{"formula": "half-monolayer (2×1) phase of O in triply coordinated sites on Mo(110)", "case": "surface Mo atom (bonded to O and 10 Mo, and to 2 F of the adsorbate; 1.1 Å below the adsorbate-free surface's top heavy atom) beside intact adsorbed MoF6, θ = 0.89 nm⁻²", "xc": "r²SCAN+rVV10", "remark": "partly dissociated, with a bond stretched by over 18%; at best metastable, as a reacted form is lower; a bond of the surface opens", "Mo-O bond distance [Å]": 2.07, "smallest bond length d(Mo–Mo) [Å]": 2.62, "longest Mo-Mo bond distance [Å]": 3.17, "length of the shortest molybdenum–fluorine bond to the adsorbate [Å]": 2.19, "longest surface–adsorbate Mo–F bond [Å]": 2.34}